Al2Au3Sc (P6_3/mmc, No. 194) / r2SCAN / field gradient Vzz (Sc): -0.72 ×10²¹ V/m² / field gradient's asymmetry (Sc): 0.00 / quadrupole coupling size (Sc): 3.85 MHz / highest NQR line (Sc): 0.824 MHz / field gradient Vzz (Al): 1.00 ×10²¹ V/m² / field gradient's asymmetry (Al): 0.00
AuTi4N2S (P-6m2) / r2SCAN / mean Bader basin volume (Au): 24.1 Å³ / mean Bader basin volume (Ti): 9.0 Å³ / mean Bader basin volume (N): 11.8 Å³ / mean Bader basin volume (S): 18.2 Å³
BiCoHf3 (P2_1/m, No. 11) / r2SCAN / resistivity times mean free path along worst axis: 41.8 ×10⁻¹⁶ Ω m²
ordered Mg0.5Zn0.5Ag3 (P4/mmm, No. 123) / r2SCAN / colour CIELAB (L*): 94 / colour CIELAB (a*): -3 / colour CIELAB (b*): 25 / colour CIELAB (C*): 26
InAu3Mg (Cm, No. 8) / r2SCAN / nearest neighbours (Mg–Au): 2.77 Å / nearest neighbours (Au–In): 2.84 Å
Ni6SnAs (P4/mmm) / r2SCAN / field gradient Vzz (Sn): 1.10 ×10²¹ V/m² / field gradient's asymmetry (Sn): 0.00 / field gradient Vzz (As): -1.02 ×10²¹ V/m² / field gradient's asymmetry (As): 0.00 / quadrupole coupling size (As): 7.64 MHz / highest NQR line (As): 3.82 MHz
Ga2La4N (I4/mmm, No. 139) / r2SCAN / states at the Fermi level: 0.60 per eV per atom
Bi3Y6Sb2Te (C2/m, No. 12) / r2SCAN+rVV10 / energy of formation: -1.32 eV per atom
IrRhZrY (P4mm, No. 99) / r2SCAN / unscreened plasma energy of free electrons: 5.13 eV / least unscreened plasma energy over polarisations: 4.82 eV / lowest plasmon: 11.53 eV / plasmonic quality −ε1/ε2 at 633 nm: 0.06 / sunlight absorbed by an opaque piece: 44 % / daylight through a 10 nm film: 34 %
NaLuCr2O8 (I-4m2) / r2SCAN / electron mass (in the ab plane): 1.3 m_e / electron mass (along c): 1.2 m_e
FeP4O12 (Pnma) / r2SCAN+U / mean Bader charge (Fe): 2.13 e / mean Bader charge (P): 3.89 e / mean Bader charge (O): -1.47 e
Al2BaO4 (P2_12_12_1, No. 19) / r2SCAN / mean Bader charge (Ba): 1.64 e / mean Bader charge (Al): 2.56 e / mean Bader charge (O): -1.69 e
C16H32N8O4PtS4 (P-1, No. 2) / r2SCAN+rVV10 / electron mass (at 14° from the normal to the ab plane): 7.8 m_e / electron mass (at 15° from [1−10]): 16 m_e / electron mass (at 16° from [110]): 33 m_e
CuNiTe3 (Cmc21) / r2SCAN / volume: 22.3 Å³ per atom
RbAtF (I4/mmm, No. 139) / r2SCAN+rVV10 / field gradient Vzz (F): 3.25 ×10²¹ V/m² / field gradient's asymmetry (F): 0.00
BaAlSn (P63/mmc) / r2SCAN / states at the Fermi level: 0.55 per eV per atom